Simulation summary

Mg<sub>8</sub>Ag<sub>2</sub>Ga (Immm, orthorhombic) was studied in r2SCAN, where its reflectance (450 nm) equals 79 %, its reflectance (550 nm) equals 78 %, its reflectance (633 nm) equals 75 % and its reflectance (650 nm) equals 74 %.

Pd<sub>2</sub>PtGa (P4/mmm, tetragonal) was studied in r2SCAN, where its reflectance (450 nm) equals 60 %, its reflectance (550 nm) equals 65 %, its reflectance (633 nm) equals 64 % and its reflectance (650 nm) equals 64 %.

B1 terbium antimonide was studied in r2SCAN+rVV10, where its reflectance (450 nm) equals 38 %, its reflectance (550 nm) equals 38 %, its reflectance (633 nm) equals 39 % and its reflectance (650 nm) equals 39 %.

Sc6Ru5Sn (Immm) was studied in r2SCAN, where its reflectance (450 nm) equals 41 %, its reflectance (550 nm) equals 45 %, its reflectance (633 nm) equals 48 % and its reflectance (650 nm) equals 50 %.

Rh<sub>5</sub>Ir (Amm2, orthorhombic) was studied in r2SCAN, where its reflectance (450 nm) equals 73 %, its reflectance (550 nm) equals 76 %, its reflectance (633 nm) equals 76 % and its reflectance (650 nm) equals 76 %.

Within r2SCAN, Ag4ZnSn (P4/mmm) is found to have a reflectance (450 nm) of 81 %, a reflectance (550 nm) of 80 %, a reflectance (633 nm) of 81 % and a reflectance (650 nm) of 80 %.

Ti<sub>3</sub>SbN (Cmcm, orthorhombic) was studied in r2SCAN, where its reflectance (450 nm) equals 44 %, its reflectance (550 nm) equals 48 %, its reflectance (633 nm) equals 52 % and its reflectance (650 nm) equals 53 %.

TiAlGe (Cmcm, orthorhombic) was studied in r2SCAN, where its reflectance (450 nm) equals 51 %, its reflectance (550 nm) equals 54 %, its reflectance (633 nm) equals 53 % and its reflectance (650 nm) equals 53 %.

ScPdSi (Pnma, orthorhombic) was studied in r2SCAN, where its reflectance (450 nm) equals 45 %, its reflectance (550 nm) equals 47 %, its reflectance (633 nm) equals 51 % and its reflectance (650 nm) equals 51 %.

NiIr2Cu (P4mm) was studied in r2SCAN, where its reflectance (450 nm) equals 66 %, its reflectance (550 nm) equals 73 %, its reflectance (633 nm) equals 74 % and its reflectance (650 nm) equals 74 %.

Within r2SCAN, MgPd<sub>5</sub>Ga (P4/mmm, tetragonal) is found to have a reflectance (450 nm) of 54 %, a reflectance (550 nm) of 58 %, a reflectance (633 nm) of 59 % and a reflectance (650 nm) of 59 %.

Within r2SCAN, ThCoGe (Cmcm) is found to have a reflectance (450 nm) of 45 %, a reflectance (550 nm) of 46 %, a reflectance (633 nm) of 44 % and a reflectance (650 nm) of 46 %.